Simulation summary

MgZrPd in P31m, neutral palladium antisite on the magnesium site (Pd<sub>Mg</sub>), 27-atom simulation cell; GGA-PBEsol; mean density of states in a window of roughly ±0.4 eV centred on E<sub>F</sub> 0.837 states/eV per atom
Sr<sub>2</sub>IrInO<sub>6</sub> in C2/m, neutral oxygen vacancy defect (Vac<sub>O</sub>) (4-fold site), 30-atom simulation cell; mBEEF; mean density of states in a window of roughly ±0.4 eV centred on E<sub>F</sub> 0.328 states/eV per atom; spin polarization ratio near the Fermi energy -65.15 %; total magnetization of the cell 4 μB; largest on-site spin moment 0.932 μB
Cs<sub>3</sub>PtO<sub>4</sub> (100) surface in I4/mmm, 13.5 Å thick; GGA-PBEsol; mean density of states in a window of roughly ±0.2 eV centred on E<sub>F</sub> 1.419 states/eV per atom
NbS<sub>2</sub>Br<sub>2</sub>, tellurium at the bromine position (Te<sub>Br</sub>) in a sheet, 1 in every 12 substituted; sX-LDA (remark: doubtful); CBM depth below vacuum 5.04 eV